Computed values

CaAg4In2 (space group R-3m) by DFT (r2SCAN) -> ratio of absorption cross-section to particle volume for a small sphere suspended in water at wavelengths of 400 to 700 nm 29 μm²/μm³, ratio of absorption cross-section to particle volume for a small sphere suspended in water at wavelengths of 700 to 1350 nm 2.7 μm²/μm³